Calculations on Y$_{3}$CF$_{5}$ [P-62m] (at 6 gigapascals) with PBEsol (remark: doubtful) yield a directionally averaged hole effective mass (harmonic mean) of 0.559 m_0. With PBEsol, we obtain for LuInGa$_{2}$O$_{6}$ [Cm] a directionally averaged hole effective mass (harmonic mean) of 2.019 m_0. With PBEsol, we obtain for CsRbSnF$_{6}$ [P3m1] (+2% (10-10) biaxial strain, out-of-plane dimension fixed) (remark: doubtful) a directionally averaged hole effective mass (harmonic mean) of 8.454 m_0. Calculations on TaO$_{2}$F (tantalum dioxyfluoride) [P4/mmm] with PBE (remark: doubtful) yield a directionally averaged hole effective mass (harmonic mean) of 1.803 m_0. With PBEsol, we obtain for Ni$_{2}$GeO$_{4}$ (nickel germanate) [Fd-3m] ((001) plane strained biaxially by -0.75%) a directionally averaged hole effective mass (harmonic mean) of 1.652 m_0, a maximum atom-resolved spin moment of 1.537 μB, a ΔE vs. the undeformed cell of 1.158 meV atom⁻¹ and a mean biaxial stress (tension positive) of -2.296 GPa. Experiment gives unstrained Ni2GeO4 (cubic, Fd-3m) an ordered moment of 2.2 μB (for Ni, 4.2 K). With revPBE, we obtain for Pb2SSe [Pmm2] (remark: doubtful) a directionally averaged hole effective mass (harmonic mean) of 0.159 m_0. With PBE, we obtain for ZrMoO5 [Pm] (+2% biaxial strain in the (010) plane) a directionally averaged hole effective mass (harmonic mean) of 1.874 m_0. With PBE, we obtain for Mg$_{6}$ZnO$_{7}$ [R-3m] (-0.8% strain applied along the [0001] axis) a directionally averaged hole effective mass (harmonic mean) of 1.937 m_0, a ΔE vs. the undeformed cell of 0.659 meV atom⁻¹ and a uniaxial tensile stress (negative in compression) of -2.462 GPa.